Formula	System	Method	Remark	Vacuum level shift relative to the unmodified surface, referenced to the electrostatic potential deep in the slab [eV]
AlN(0001), with NH2 on three in four of the top Al atoms and NH3 on the rest, after replacing 9.0 NH2 per nm² by F	1.00 nm² cell	RPBE//r2SCAN+rVV10	the polar slab has an unscreened field	1.73
HCl-covered rutile TiO2(110) (7.8 HCl/nm², initially bare)	1.15 nm² cell	RPBE//r2SCAN+rVV10	a rebuilt layer, which a real surface needn't reach; sensitive to the slab's thickness	1.37
HF adsorbed on clean Si(100)-p(2×2) with tilted dimers, 5.1 molecules nm⁻²	1.18 nm² cell	r2SCAN+rVV10	a rebuilt layer, which a real surface needn't reach; this method missed its lab check on level shifts	0.23
originally adsorbate-free amorphous Al2O3 following an uptake of 5.4 HF per nm²	1.11 nm² cell	RPBE//r2SCAN+rVV10	a rebuilt layer, which a real surface needn't reach; one patch of a glass that a learned potential made; the slab may be too thin	-0.86
F-covered GaN(10-10) at a coverage of 12.2 F atoms/nm², starting from the clean surface	0.99 nm² cell	HSE06//r2SCAN+rVV10	a rebuilt layer, which a real surface needn't reach	2.14
H-covered InP(110) at a coverage of 2.7 H atoms/nm², starting from the clean surface	1.47 nm² cell	r2SCAN+rVV10	this method missed its lab check on level shifts	-0.08
amorphous HfO2, initial OH coverage 6.7 nm⁻², adsorbed HCl amount 3.3 nm⁻²	1.20 nm² cell	HSE06//r2SCAN+rVV10	a rebuilt layer, which a real surface needn't reach; one patch of a glass that a learned potential made	0.86
InGaZnO4 (amorphous, initially clean) + 15.5 H(ads) per nm²	1.16 nm² cell	RPBE//r2SCAN+rVV10	a rebuilt layer, which a real surface needn't reach; electrons probably enter the slab's conduction band, so it's sensitive to the cell and method; one patch of a glass that a learned potential made	-0.62
rearranged form of α-cristobalite SiO2(101) with NH2, after replacing 2.5 NH2 per nm² by Cl	1.63 nm² cell	HSE06//r2SCAN+rVV10	the surface is metastable, as it has a lower form	1.25
β-Si3N4 (0001) facet capped with 6.0 F and 6.0 NH per nm² and further modified by swapping out single N atoms for 3 F each at a density of 1.3 swaps per nm²	1.50 nm² cell	HSE06//r2SCAN+rVV10	a rebuilt layer, which a real surface needn't reach	0.44
reconstructed, initially bare β-Ga2O3(010) surface with 15.3 HCl/nm² adsorbed	1.37 nm² cell	rev-vdW-DF2//r2SCAN+rVV10	a rebuilt layer, which a real surface needn't reach	-0.45
Ge(111), H-capped at every top Ge atom, with I in place of 0.8 H per nm²	1.25 nm² cell	RPBE//r2SCAN+rVV10	r2SCAN+rVV10 missed its lab check on level shifts	0.25
Si0.5Ge0.5(100)-(2×1), one H per dimer atom, with 4.9 HF nm⁻² adsorbed	1.23 nm² cell	HSE06//r2SCAN+rVV10	a rebuilt layer, which a real surface needn't reach; one random arrangement of the alloy; r2SCAN+rVV10 missed its lab check on level shifts	0.50
initially bare m-ZrO2(-111) after substitution of 1.5 O/nm² by 2 Cl per O removed	1.33 nm² cell	rev-vdW-DF2//r2SCAN+rVV10	-	0.62
initially bare C-type (bixbyite) In2O3(111) after HBr adsorption to a surface coverage of 3.4 per square nanometer	1.78 nm² cell	HSE06//r2SCAN+rVV10	-	0.96
initially bare diamond(100), with symmetric dimers (2×1), after adsorbing 19.8 F per nm²	1.01 nm² cell	r2SCAN+rVV10	a rebuilt layer, which a real surface needn't reach; r2SCAN+rVV10's magnetism here may be an artefact; this coverage is unstable against its neighbours, or a lower structure was missed; this method missed its lab check on level shifts	1.46
initially bare C-type (bixbyite) Y2O3(111) after HCl adsorption to a surface coverage of 3.1 per square nanometer	1.94 nm² cell	RPBE//r2SCAN+rVV10	a rebuilt layer, which a real surface needn't reach	0.26
hydroxylated MgO(111), with 13.1 bridging OH per nm², after adsorbing 4.4 HF per nm²	0.92 nm² cell	rev-vdW-DF2//r2SCAN+rVV10	a rebuilt layer, which a real surface needn't reach	2.40
F-substituted fluorinated rutile SnO2(110) (3.1 O/nm² replaced, 2 F per O, starting from 4.7 terminal and 4.7 bridge-bonded F/nm²)	1.29 nm² cell	r2SCAN+rVV10	a rebuilt layer, which a real surface needn't reach; sensitive to the slab's thickness	0.81
OH-passivated 4H-SiC(0001) (one ligand per surface Si) with 12.2 Si–OH sites per nm² converted to Si–F	0.98 nm² cell	r2SCAN+rVV10	a rebuilt layer, which a real surface needn't reach; on the hexagonally stacked one of this polytype's two terraces; the starting surface has a lower form; this method missed its lab check on level shifts	2.57
hydroxylated wz-ZnO(0001) with a bridging OH density of 5.6 nm⁻², after HF adsorption to 7.4 nm⁻²	1.08 nm² cell	HSE06//r2SCAN+rVV10	a rebuilt layer, which a real surface needn't reach; the polar slab has an unscreened field	2.03
originally bare (010) face of alpha-MoO3 with 10.8 oxygen atoms removed per square nanometer and 2 F put in place of each	1.29 nm² cell	RPBE//r2SCAN+rVV10	a rebuilt layer, which a real surface needn't reach; the slab may be too thin	-1.38
rearranged hexagonal La2O3(0001) surface, hydroxylated with OH groups, with 7.5 Cl/nm² substituted one-for-one for OH	1.20 nm² cell	rev-vdW-DF2//r2SCAN+rVV10	a rebuilt layer, which a real surface needn't reach	2.99